Computed values

| formula | space group | system | functional | remark | result | lab value |
|---|---|---|---|---|---|---|
| hexagonal InTlSb₄ | P6/mmm, No. 191 | - | GGA-PBEsol | doubtful | density of states within about 0.4 eV of the Fermi level 0.466 states/eV per atom | - |
| Ga3AlAs4 | R3m | neutral Ga vacancy (site 6 of 6), 48-atom cell | GGA-PBEsol | - | calculated widest gap near the Fermi level 0.206 eV; calculated gap between filled and empty levels 0.000 eV | Ga0.75Al0.25As (alloy, F-43m): band gap 1.81 eV (film, 300 K, direct, reflectivity) |
| tetragonal Mg₃CaBa₂ | P4/mmm, No. 123 | hafnium substituting for calcium (HfCa), substituted fraction x = 1/4 | PET-OMat-S (machine-learned potential) | - | substitution energy 1.37 eV | - |
| ZnAl2O4 spinel | Fd-3m | Ir substituting for Al, 1 in 8 | r2SCAN+rVV10 | - | substitution energy 7.10 eV | - |
| tetragonal ordered Ta₁.₅Nb₀.₅Mo | P4/mmm, No. 123 | - | GGA-PBEsol | - | volume 16.7 Å³ per atom | - |
| tetragonal AgAu₅ | P4/mmm, No. 123 | copper substituting for silver (CuAg), substituted fraction x = 1/4 | GGA-PBEsol | - | density of states within about 0.4 eV of the Fermi level 0.301 states/eV per atom | - |
| cubic Sn₂Ca₆NS | Fm-3m, No. 225 | - | LDA | - | density of states within about 0.4 eV of the Fermi level 0.501 states/eV per atom | - |
| rhombohedral NiFe₄ | R-3m, No. 166 | (10-11) surface, 6.3 Å thin film | r2SCAN+rVV10 | - | density of states within about 0.2 eV of the Fermi level 0.850 states/eV per atom; spin polarisation near the Fermi level -64.11 %; largest spin moment on one atom 3.143 μB | - |